Computed values

HfZr2S3Se3, Cl_S center in a sheet, 1/12 substitution; hybrid DFT (HSE06); work function: 5.10 eV
PtAu2Zn (space group P4/mmm), Ni substituting for Au, 1 in 16; hybrid DFT (HSE06); density of states within about 0.4 eV of the Fermi level: 0.160 states/eV per atom